Q: What does r²SCAN give for orthorhombic Y3Mg2RhIr2Zn (Amm2, orthorhombic)?
A: The density of states at the Fermi level with spin-orbit coupling is 0.48 per eV per atom and the cohesive energy including spin-orbit coupling is 4.61 eV per atom.

Task: estimate the r²SCAN result for hexagonal SrAuGe (P6_3/mmc, hexagonal).
Answer: net magnetic moment μ 0.09 μ_B/atom

Q: What does r²SCAN give for monoclinic thulium monosilicate (Tm2SiO5) (P2_1/c, monoclinic)?
A: The Tm 5d orbital occupancy per atom is 1.2, the centre of gravity of the occupied Tm 5d states with respect to the top of the valence band is -2.78 eV, the Si 3p orbital occupancy per atom is 0.9, the centre of gravity of the occupied Si 3p states with respect to the top of the valence band is -3.97 eV, the O 2p orbital occupancy per atom is 5.0 and the centre of gravity of the occupied O 2p states with respect to the top of the valence band is -2.26 eV.

Task: estimate the r2SCAN+rVV10 result for rhombohedral Cs4NaCe3Te8 (R-3m, rhombohedral).
Answer: heat of formation -1.45 eV per atom